First-principles data

crystal & symmetry & functional & result \\
\hline
Ce(OH)2F & P21/m & r2SCAN+U & number of electrons in occupied 5d states per Ce atom 1.0; normalized first moment of the occupied Ce 5d projected density of states about the VBM -5.60 eV; number of electrons in occupied 4f states per Ce atom 1.2; normalized first moment of the occupied Ce 4f projected density of states about the VBM -0.23 eV; number of electrons in occupied 2p states per O atom 4.9; normalized first moment of the occupied O 2p projected density of states about the VBM -4.96 eV \\
intermetallic Mg$_{5}$Ag$_{6}$Sn & Cmmm & r²SCAN & number of electrons in occupied 4d states per Ag atom 9.9; mean energy of the filled silver 4d states measured from the Fermi level -5.56 eV; number of electrons in occupied 5s states per Sn atom 1.7; mean energy of the filled tin 5s states measured from the Fermi level -7.76 eV; number of electrons in occupied 5p states per Sn atom 3.8; mean energy of the filled tin 5p states measured from the Fermi level -3.32 eV \\